Simulation summary

Q: What does PET-OMat-S (machine-learned potential) give for CoPd3Ge2Si2 [P4mm] (remark: without LO-TO splitting)?
A: The highest Γ-point phonon frequency is 395 cm-1.

Q: What does PET-OMAD-S+D3(BJ) (machine-learned potential) give for monoclinic C₂₀H₈N₂S₄ [P2₁] (at 1.5 GPa) (remark: without LO-TO splitting)?
A: The highest Γ-point phonon frequency is 3154 cm-1.

Q: What does DFT (PBEsol) give for AlB2-type vanadium diboride [P6/mmm] (-2.4% biaxial strain in the (0001) plane) (remark: without LO-TO splitting)?
A: The highest Γ-point phonon frequency is 1039 cm-1.

Q: What does MACE-MPA-0 (machine-learned potential) give for monoclinic In₃Ag₃Ni₄ [P2/m] (remark: without LO-TO splitting)?
A: The highest Γ-point phonon frequency is 196 cm-1.

Task: estimate the MACE-MPA-0 (machine-learned potential) result for rhombohedral GaCo₃La₂ [R3̄m] (remark: without LO-TO splitting).
Answer: highest Γ-point phonon frequency 220 cm-1

Q: What does DFT (PBEsol) give for orthorhombic BaTeBr [Immm] (remark: without LO-TO splitting)?
A: The highest Γ-point phonon frequency is 172 cm-1.

Q: What does PET-OMat-S (machine-learned potential) give for tetragonal AgSrTeCl [P4/nmm] (remark: without LO-TO splitting)?
A: The highest Γ-point phonon frequency is 220 cm-1.

Task: estimate the MACE-MPA-0 (machine-learned potential) result for cubic Ag₆PO₅Br [F4̄3m] (remark: without LO-TO splitting).
Answer: highest Γ-point phonon frequency 913 cm-1